DFT results

compound & space group & system & theory & result \\
\hline
monoclinic ZnCdSe$_{2}$ & Cm & -1.6% isotropic strain within the (001) plane & PET-OMat-S (machine-learned potential) & strain energy per atom 3.134 meV/atom; average in-plane normal stress (+ tensile, − compressive) -1.196 GPa \\
Sr2TiNbO6 & P4/mmm & -1% biaxial strain in the (001) plane & DFT (PBE) & strain energy per atom 3.339 meV/atom; average in-plane normal stress (+ tensile, − compressive) -3.919 GPa \\
rhombohedral Ti$_{4}$WC$_{5}$ & R-3m & +1% isotropic strain within the (10-10) plane & PET-OMAD-S (machine-learned potential) & strain energy per atom 3.143 meV/atom; average in-plane normal stress (+ tensile, − compressive) 5.041 GPa \\
Al2PAs & R3m & +1.2% shear strain between [0001] and [1-100] & BLYP & strain energy per atom 0.412 meV/atom; τ$_{shear}$ 0.478 GPa \\
In3AlP3As & Aem2 & +1% uniaxial strain along [010] & SevenNet-0 (machine-learned potential) & strain energy per atom 0.567 meV/atom; axial stress under uniaxial loading (tensile positive) 0.701 GPa \\
rhombohedral AlScGaInO$_{6}$ & R3 & [0001] axis strained uniaxially by +3% & MACE-MPA-0 (machine-learned potential) & strain energy per atom 6.728 meV/atom; axial stress under uniaxial loading (tensile positive) 6.733 GPa \\
w-boron nitride & - & under biaxial strain of +2.4% in the (0001) plane, other dimensions fixed & non-SCC DFTB (tight binding) & strain energy per atom 15.71 meV/atom; average in-plane normal stress (+ tensile, − compressive) 15.38 GPa \\
hexagonal MoTiSe$_{4}$ & P-6m2 & [0001] axis strained uniaxially by +2% & DFT-LDA & strain energy per atom 0.929 meV/atom; axial stress under uniaxial loading (tensile positive) 0.777 GPa \\